DFT results

HSE06 ΔSCF on r²SCAN+rVV10 geometries gives a Ga atom (in C2H6Ga; bonded to 2 C, and to C of the surface) of reacted GaMe3 (split into C2H6Ga (on C) and CH3 (on Si)) on bare 4H-SiC(11-20) (coverage 0.93 per nm²) (remark: its lab check passed, but had no case like this; its calibration, in a metal, may not carry over; other products may be lower) a core-level Ga 2p3/2 binding energy (from the vacuum level of the adsorbate-free surface, calibrated to one measured line) of 1122.68 eV.
LAK on r²SCAN geometries predicts that an O atom (bonded to 1 In, 1 Ga and 1 Zn; to 2 In, 1 Ga and 1 Zn without the defect; 2.65 Å from the defect) at an O vacancy holding two H (charge +2; as one H on metal and a hydroxyl; the missing O was bonded to 4 In; nearest metals In at 2.2 Å, In at 2.2 Å, In at 2.5 Å, Zn at 3.0 Å and In at 3.1 Å) in a-In–Ga–Zn–O with cation ratio In:Ga:Zn = 2:1:3 (remark: such values missed their lab check; a learned potential made the glass; includes a lasting rearrangement of the glass) has a quadrupole coupling C_Q of ¹⁷O of 4.33 MHz.